Calculations on Nb3Fe20B6 (space group Fm-3m) with r²SCAN yield a mass per unit volume of 7.77 g/cm3, a decomposition energy (negative if stable) of 83 meV per atom, a cohesive energy of the solid of 5.33 eV per atom and a DOS at the Fermi level of 0.54 per eV per atom. With r²SCAN, we obtain for La4Ni3Pb4 intermetallic (space group No. 146) a mass per unit volume of 8.89 g/cm3, a decomposition energy (negative if stable) of 205 meV per atom, a cohesive energy of the solid of 4.11 eV per atom and a DOS at the Fermi level of 0.70 per eV per atom. Calculations on hexagonal Co2Ge with r²SCAN yield a mass per unit volume of 9.16 g/cm3, a cohesive energy of the solid of 4.38 eV per atom and a DOS at the Fermi level of 0.621 per eV per atom. As measured, Co2Ge (P63/mmc) has a density of 8.91 g/cm³ (hexagonal). Calculations on awaruite (FeNi3) with r²SCAN yield a mass per unit volume of 8.87 g/cm3, a decomposition energy (negative if stable) of -29 meV per atom, a cohesive energy of the solid of 4.79 eV per atom and a DOS at the Fermi level of 0.61 per eV per atom. With r²SCAN, we obtain for the hafnium selenide HfSe (space group No. 62) a mass per unit volume of 10.82 g/cm3, a decomposition energy (negative if stable) of 102 meV per atom and a DOS at the Fermi level of 0.27 per eV per atom. Calculations on the strontium vanadium oxide Sr4V4O11 (space group No. 6) with r2SCAN+U yield a mass per unit volume of 5.13 g/cm3 and a decomposition energy (negative if stable) of 31 meV per atom. Calculations on Sc4SbTe4 (space group I4/m) with r²SCAN yield a mass per unit volume of 5.35 g/cm3, a decomposition energy (negative if stable) of 81 meV per atom, a cohesive energy of the solid of 4.37 eV per atom and a DOS at the Fermi level of 0.34 per eV per atom. Calculations on MoAlB MAB phase (space group No. 63) with r²SCAN yield a mass per unit volume of 6.41 g/cm3, a decomposition energy (negative if stable) of -44 meV per atom, a cohesive energy of the solid of 5.62 eV per atom and a DOS at the Fermi level of 0.22 per eV per atom. Experiment gives MoAlB (Cmcm) a density of 6.373 g/cm³. Calculations on Ta5Mo6Fe (space group Immm) with r²SCAN yield a mass per unit volume of 13.10 g/cm3, a decomposition energy (negative if stable) of 102 meV per atom, a cohesive energy of the solid of 6.60 eV per atom and a DOS at the Fermi level of 0.60 per eV per atom. With r²SCAN, we obtain for Fe2GaAl (space group Pmmm) a mass per unit volume of 6.67 g/cm3, a decomposition energy (negative if stable) of 57 meV per atom, a cohesive energy of the solid of 4.07 eV per atom and a DOS at the Fermi level of 0.41 per eV per atom. With r2SCAN+D4, we obtain for C4H6O3N2 (space group No. 19) a mass per unit volume of 1.60 g/cm3 and a decomposition energy (negative if stable) of 399 meV per atom. With r2SCAN+rVV10, we obtain for the calcium cadmium arsenide Ca2CdAs2 (space group No. 8) a mass per unit volume of 4.61 g/cm3, a decomposition energy (negative if stable) of -48 meV per atom and a cohesive energy of the solid of 3.50 eV per atom.